- ZnMoTa2 (P4/mmm): r2SCAN imaginary part of the dielectric constant due to interband transitions at 0.5 eV 45, imaginary part of the dielectric constant due to interband transitions at 0.75 eV 37, imaginary part of the dielectric constant due to interband transitions at 1 eV 38, imaginary part of the dielectric constant due to interband transitions at 1.25 eV 35, imaginary part of the dielectric constant due to interband transitions at 1.5 eV 34, imaginary part of the dielectric constant due to interband transitions at 2 eV 29
- Sn2Pt2Sr (P21/m): r2SCAN free-carrier plasma energy without interband screening 4.24 eV, smallest eigenvalue of the unscreened plasma frequency tensor 3.00 eV, lowest plasmon frequency 12.12 eV, localised surface plasmon Q factor (−ε1/ε2) for 633 nm light 0.72, solar absorptivity of the opaque material 36 %, light transmittance τv of a 10 nm layer 33 %